Formula	Case	Theory	Remark	Share of the conduction band edge on O [%]	Spin splitting of the conduction band edge (minority minus majority) [eV]
cubic SiC (3C, F-43m) with 6.25% of the silicon atoms replaced by oxygen (3.0×10²¹ cm⁻³)	periodic neutral dopants on C2v sites, pristine r2SCAN cell, no SOC	r2SCAN	not checked against measurements	2.5	-0.042
3C-SiC (F-43m) with O on 1.56% of the Si sites (7.6×10²⁰ cm⁻³)	periodic array of neutral dopants, at the undoped r2SCAN lattice, site symmetry mm2, no spin-orbit coupling	LAK on r²SCAN geometries	not checked against measurements	0.8	-0.007